SCAN predicts that Ag2WTe4 in I-42m, tetragonal (remark: doubtful: it includes the strain energy of another functional's geometry) has a formation energy of 0.03 eV/atom.
WC predicts that NaRhF6 in R-3, rhombohedral has a formation energy of -1.90 eV/atom.
DFT (r2SCAN) predicts that VMoSb4 in Cm, monoclinic has a volume of 21.2 Å³/atom.
WC gives TlScF6 in R-3, rhombohedral (uniaxial [0001] strain of +3.6%, laterally clamped) an energy relative to the unstrained cell of 1.959 meV/atom and a uniaxial stress, positive in tension of 1.740 GPa.
HISS+SOC gives HfPd2Cu in I4/mmm, tetragonal a theoretical band gap of 0.00 eV.
DFT (r2SCAN) predicts that trigonal BaSi2 in P-3m1, trigonal (+1.5% equibiaxial strain in (10-10)) has a density of states within about 0.2 eV of the Fermi level of 0.266 states/eV per atom, a mean Fermi velocity of 5.582 10⁵ m/s, an energy relative to the unstrained cell of 3.237 meV/atom and a mean in-plane stress, positive in tension of 1.427 GPa.
MACE-MPA-0 (machine-learned potential) gives CdCo2P2 in I4/mmm, tetragonal a lowest optical phonon at the zone centre (negative if imaginary) of 111.9 cm⁻¹.
PET-OMat-S (machine-learned potential) predicts that CsVTe3 in C2221, orthorhombic (remark: without LO-TO splitting) has a highest zone-center phonon of 288 cm-1.
DFT (r2SCAN) predicts that KTlPb2Cl6 in R3, rhombohedral (+3% equibiaxial strain in (10-10)) has a lowest optical phonon at the zone centre (negative if imaginary) of 37.56 cm⁻¹, a mean electronic relative permittivity of 3.474 and a long-wavelength refractive index (mean over directions) of 1.864.
DFT-PBEsol gives ordered Cs0.5K0.5C4N3 in Cm, monoclinic (remark: doubtful: two programs disagree under PBEsol) a volume of 20.9 Å³/atom.
DFT (r2SCAN) predicts that Sc2SiTe in R-3m, rhombohedral (-1% equibiaxial strain in (10-10)) (remark: without LO-TO splitting) has a highest zone-center phonon of 319 cm-1.
MACE-MPA-0 (machine-learned potential) predicts that Ba3SnO in Imma, orthorhombic has a formation energy of -1.45 eV/atom.